{"compound": "Cd₆Te₃S₂Se", "space_group": "Cm", "method": "DFT-PBEsol", "average distance between S and its 4 nearest neighbours [Å]": 2.557, "average distance between Te and its 4 nearest neighbours [Å]": 2.791}
{"compound": "InGaAlAs₃", "space_group": "Cm", "method": "PBE+D3", "average electron effective mass [m₀]": 0.03}